Q: What does DFT-LDA give for AuCu2Sn (space group Amm2) (ε_biax = +0.5% in the (001) plane)?
A: The electronic DOS in a window of about ±0.2 eV centered on the Fermi energy is 0.285 states/eV per atom.